Simulation summary

trigonal TbBaNaCl₆ (space group P-31c) | r2SCAN+rVV10 | valence-band separation Ev1 − Ev2 0.00 eV